Calculated properties

Crystal & Space group & System & Theory & Theoretical band gap E_g [eV] \\
\hline
Rh2CoAl & - & (11-20) surface slab, thickness: approx. 8 Å & WC & 0.00 \\
monoclinic NiCr2S4 (001) & No. 12 & t_film = 15.4 Å & PBEsol+DMFT & 0.00 \\
tetragonal ordered ScAs0.375P0.125Sb0.5 & No. 139 & - & mBEEF & 0.00 \\
tetragonal HoPd2Si2 & No. 139 & - & HSE12 & 0.00 \\
artroeite (H2PbAlO2F3) & - & (010) face, t_film = 11.6 Å & HSE12+SOC & 5.43 \\
Ti3Au3Zn3AlGa2 & P-1 & - & r2SCAN meta-GGA & 0.00 \\
HfWN & P3m1 & - & HSE06 hybrid DFT & 0.00 \\
monoclinic RhCo4Pt3 (010) & No. 12 & t_film = 5.3 Å & r2SCAN meta-GGA & 0.00 \\
rhombohedral Mo2Ru5 (11-20) & No. 166 & t_film = 4.0 Å & DFT (PBEsol) & 0.00 \\
tetragonal PbTe2 (100) & No. 140 & t_film = 3.4 Å & MS1 & 0.00 \\
orthorhombic VNiGe (001) & No. 62 & t_film = 14.0 Å & OFR2 & 0.00 \\
monoclinic K2HgTe2 & No. 12 & - & HISS & 2.56 \\